DFT results

At the DFT-r2SCAN level, PtNi8Si4B2 (I-42m, tetragonal) shows a Si quadrupolar asymmetry parameter η_Q of 0.16.